Formula & Space group & Case & Functional & Remark & Result \\
\hline
ZnGaON & Pca2$_1$, orthorhombic & point defect $\mathrm{C_{O}}$, in equilibrium with the phases into which the crystal would decompose & r2SCAN with HSE06 band edges & - & formation energy in the +4 charge state with the Fermi level at the valence band maximum 2.45 eV; formation energy in the +3 charge state with the Fermi level at the valence band maximum 2.48 eV \\
ordered Hf$_{0.25}$Ti$_{0.75}$O$_2$ & P$\bar{1}$, triclinic & point defect $\mathrm{Nb_{Ti}}$, site 2i at 0.24 0.79 0.03, in the growth that favours it most & r2SCAN with HSE06 band edges & further charges may be stable & formation energy in the +1 charge state with the Fermi level at the valence band maximum -3.48 eV \\
BaZr(BO$_3$)$_2$ & R$\bar{3}$, rhombohedral & point defect $\mathrm{La_{Ba}}$, in the growth that favours it most & r2SCAN with HSE06 band edges & further charges may be stable & formation energy in the +1 charge state with the Fermi level at the valence band maximum -3.10 eV; formation energy in the -3 charge state with the Fermi level at the valence band maximum 19.49 eV \\
Bi2CuSbO6 & P21/c & Si on Sb's site, in the growth that favours it most & r2SCAN with HSE06 band edges & further charges may be stable & formation energy in the 0 charge state with the Fermi level at the valence band maximum 1.62 eV \\
monoclinic La$_2$Ti$_2$O$_7$ & - & point defect $\mathrm{O_{i}}$, in the growth that favours it most & r2SCAN with HSE06 band edges & - & formation energy in the +3 charge state with the Fermi level at the valence band maximum -1.40 eV; formation energy in the +1 charge state with the Fermi level at the valence band maximum 0.83 eV \\
BaGe$_2$O$_5$ & Cmce, orthorhombic & point defect $\mathrm{Ba_{i}}$, in the growth that favours it most & r2SCAN with HSE06 band edges & - & formation energy in the +2 charge state with the Fermi level at the valence band maximum 2.48 eV; formation energy in the +1 charge state with the Fermi level at the valence band maximum 4.80 eV; formation energy in the 0 charge state with the Fermi level at the valence band maximum 7.61 eV \\
NaTa$_3$O$_8$ & Ibam, orthorhombic & point defect $\mathrm{Gd_{Na}}$, in the growth that favours it most & r2SCAN with HSE06 band edges & further charges may be stable & formation energy in the 0 charge state with the Fermi level at the valence band maximum 1.25 eV \\
Ba2Bi2O7 & Imma & La on Ba's site, site 4a at 0 0 0, in equilibrium with the phases into which the crystal would decompose & r2SCAN with HSE06 band edges & further charges may be stable; Its formation energy is below zero at every Fermi level, so either the crystal takes up this defect in bulk, or a competing phase that would limit it isn't listed & formation energy in the +1 charge state with the Fermi level at the valence band maximum -1.91 eV; formation energy in the 0 charge state with the Fermi level at the valence band maximum -0.49 eV \\
M-terbium tantalate & - & Ta interstitial, growth conditions giving the lowest defect formation energy & r2SCAN with HSE06 band edges & further charges may be stable & formation energy in the +1 charge state with the Fermi level at the valence band maximum 0.54 eV \\
melilite-type Ba$_2$MgSi$_2$O$_7$ & - & point defect $\mathrm{Mg_{Ba}}$, in the growth that favours it most & r2SCAN with HSE06 band edges & - & formation energy in the +1 charge state with the Fermi level at the valence band maximum 0.52 eV; formation energy in the 0 charge state with the Fermi level at the valence band maximum 1.82 eV \\
Hf$_2$ON$_2$ & P1, triclinic & point defect $\mathrm{C_{N}}$, site 1a at 0.5 0.26 0.03, in the growth that favours it most & r2SCAN with HSE06 band edges & further charges may be stable & formation energy in the +3 charge state with the Fermi level at the valence band maximum -0.28 eV; formation energy in the 0 charge state with the Fermi level at the valence band maximum 3.03 eV; formation energy in the -1 charge state with the Fermi level at the valence band maximum 4.04 eV \\
BaTe$_2$O$_6$ & Cmcm, orthorhombic & point defect $\mathrm{Cl_{O}}$, site 4c at 0 0.73 0.25, in the growth that favours it most & r2SCAN with HSE06 band edges & - & formation energy in the +1 charge state with the Fermi level at the valence band maximum -0.84 eV \\
MnAlSi & I4mm, tetragonal & point defect $\mathrm{N_{Si}}$, in the growth that favours it most & r2SCAN with HSE06 band edges & further charges may be stable & formation energy in the +1 charge state with the Fermi level at the valence band maximum 4.88 eV; formation energy in the 0 charge state with the Fermi level at the valence band maximum 5.88 eV; formation energy in the -1 charge state with the Fermi level at the valence band maximum 6.71 eV; formation energy in the -2 charge state with the Fermi level at the valence band maximum 7.82 eV; formation energy in the -3 charge state with the Fermi level at the valence band maximum 9.07 eV \\
LaMg2NbN4 & Pmn21 & Nb vacancy, in the growth that favours it most & r2SCAN with HSE06 band edges & further charges may be stable & formation energy in the +3 charge state with the Fermi level at the valence band maximum 1.75 eV \\
Ba2Ca(BO3)2 & C2/m & Ba on Ca's site, in the growth that favours it most & r2SCAN with HSE06 band edges & - & formation energy in the 0 charge state with the Fermi level at the valence band maximum 0.93 eV; formation energy in the -1 charge state with the Fermi level at the valence band maximum 6.43 eV; formation energy in the -2 charge state with the Fermi level at the valence band maximum 12.37 eV \\
orthorhombic CaZrO$_3$ & - & point defect $\mathrm{Nb_{Zr}}$, in the growth that favours it most & r2SCAN with HSE06 band edges & further charges may be stable & formation energy in the +1 charge state with the Fermi level at the valence band maximum -3.97 eV; formation energy in the 0 charge state with the Fermi level at the valence band maximum 0.64 eV; formation energy in the -1 charge state with the Fermi level at the valence band maximum 5.56 eV; formation energy in the -2 charge state with the Fermi level at the valence band maximum 10.94 eV \\